First-principles data

[DFT-r2SCAN] ReLi₃O₄ (P2/c): effective electron mass at 6° to the ab-plane normal = 1.4 m_0, b-axis electron effective mass = 3.0 m_0, electron effective mass along a direction 6° from [100] = 3.4 m_0
[DFT-r2SCAN] Ni₈Ge₂Si (Immm): germanium electric field gradient (Vzz) = 1.05 ×10²¹ V/m², asymmetry parameter of the electric field gradient at Ge = 0.10, modulus of the germanium nuclear quadrupole coupling e²Qq/h = 4.96 MHz, position of the highest-frequency peak in the germanium NQR spectrum = 0.826 MHz, silicon electric field gradient (Vzz) = 1.00 ×10²¹ V/m², asymmetry parameter of the electric field gradient at Si = 0.90
[r2SCAN with spin–orbit coupling] Cs3Bi2ScS6 (C2/m): spin-orbit-induced spin splitting in the valence band = 0.00 meV, spin-splitting parameter α of the valence band = 0.00 eV Å, energy separation of the spin-split conduction bands = 0.00 meV, conduction-band spin-splitting coefficient α = 0.00 eV Å
[DFT-r2SCAN] Ca₂SrTeO₆ (R-3): electron effective mass in the ab plane = 0.54 m_0, c-axis electron effective mass = 0.48 m_0